Calculated properties

PBEsol run on Ra2TeH2 (space group No. 139) (remark: without LO-TO splitting) finished: highest zone-center phonon frequency = 780 cm-1
PBEsol run on SrMg5In6 (space group Cmmm) (remark: without LO-TO splitting) finished: highest zone-center phonon frequency = 202 cm-1